Simulation summary

Crystal & Symmetry & Case & Theory & Remark & Result \\
\hline
amorphous In-Ga-Zn-O (In:Ga:Zn = 1:1:2) & - & Ga atom (bonded to 4 O; 1.55 Å from the defect) at an O vacancy (charge 0; the missing O was bonded to 2 In and 1 Ga; nearest metals Ga at 1.5 Å, In at 1.7 Å, In at 2.2 Å, Ga at 3.3 Å and Ga at 3.5 Å) & r2SCAN & not checked against measurements; a learned potential made the glass; with the core hole its sign may differ & initial-state Ga 1s binding-energy shift (relative to its element's mean in the defect-free film) 0.10 eV; initial-state Ga 1s binding-energy shift (relative to the same atom without the defect) 0.07 eV \\
clean Rh(111) & - & band of the C-H stretch of CH3 bonded to C (mixed with the C-H stretch of CH2 bonded to C and two Rh; the higher in wavenumber of 2 such; one mode per cell) at the reacting site before the step Et* + H* → C2H6 (earlier: C2H6 dissociates at a bond to H), 1.0 nm² surface cell & r2SCAN+rVV10 & - & mean length of the stretching bonds 1.097 Å; Cartesian force constant between the bond's two atoms (along the bond) 28.9 eV/Å²; share of the named motion in the band 73 % \\
gas-phase ligand exchange Pt(MeCp)(CH3)3 + Al(C2H5)3 → Pt(C2H5)(MeCp)(CH3)2 + Al(C2H5)2(CH3) & - & - & ωB97X-D3(BJ) & - & Pt-C distance (reacting bond in the first reactant) 2.05 Å; Pt-C Mayer bond order (reacting bond in the first reactant) 0.95; Hirshfeld charge on the Pt in the first reactant 0.49 e; Al-C distance (reacting bond in the second reactant) 1.96 Å; Al-C Mayer bond order (reacting bond in the second reactant) 1.03; Hirshfeld charge on the Al in the second reactant 0.57 e \\
the reaction CH3CH(CH3)NCHCH3* → CH3CH(CH3)NCCH3* + H* on Co/Si-terminated CoSi2(110) & - & - & rev-vdW-DF2 & - & C-H distance in the transition state (breaking bond) 1.47 Å; magnitude of the transition state's imaginary frequency (rigid slab) 717 cm-1; net Bader charge on the adsorbate in the transition state -1.19 e; zero-point correction to the forward barrier -0.17 eV \\
AlCl3 adsorbed on Al/Ni-terminated NiAl(110) precovered with 3.2 PF3 per nm² & - & 0.94 nm² cell & rev-vdW-DF2 & this method missed its lab check on clean surfaces & adsorption energy (negative if bound) -1.33 eV; change in adsorption energy from the clean surface (positive if weaker) 0.36 eV \\
ZrSi2 & Cmcm & free-standing 0.59 nm diameter [001] nanowire, 6 atoms per repeat, as Zr2Si4 & r2SCAN & magnetic here, unlike the bulk, perhaps spuriously & density of states at the Fermi level 0.363 states/(eV atom) \\
SiON wet-etch step in which H2F3⁻ cleaves the Si-N bond of the model cluster Si(OSiH3)(NH2)2-NHSiH3 in water & - & 3 added explicit waters, c(etchant) = 1 mol/L, along the associative path & ωB97M-V/C-PCM//B3LYP-D4 & this method missed its lab check; in ωB97M-V/SMD it lies below a neighboring minimum, so is no barrier from that side & Gibbs energy of the fourth transition state relative to the separated reactants (H transfer, 25 °C) -30.4 kJ/mol \\
Ag on the Ru site at the Σ3 (111)[1-10] symmetric tilt grain boundary of CsCl-type RuAl & - & solute coverage 1.62 atoms/nm² & RPBE & not checked against measurements; the solute's site lies off the boundary plane & segregation energy from the same sort of site in bulk RuAl (negative if bound) (most stable site) 0.24 eV \\